CaMg2CdO4 [Cmmm], under biaxial strain of -1.5% in the (001) plane / r2SCAN+D3(BJ)-ATM / lowest zone-centre optic mode frequency (negative when imaginary) 133.0 cm-1 / ⟨ε_∞⟩ 3.679 / static refractive index n(0) averaged over directions 1.918